The etch step *AlF + *NH + HF(g) + HF(g) → *AlF-F + *NH-H + HF(g) (HF splitting its H-F bond over AlF and NH, with a second HF as the proton's relay) on AlN(101̄0) surface with one terminal Al-F bond per top-layer Al and one terminal N-H bond per top-layer N (0.93 nm² cell) was studied in HSE06-D3(BJ)//r2SCAN+rVV10 (remark: not checked against measurements), where its E_a (from the adsorbed state) equals 2.27 eV, its E(TS) − E(separated reactants) equals 1.35 eV and its reverse barrier from the adsorbed products equals 0.43 eV.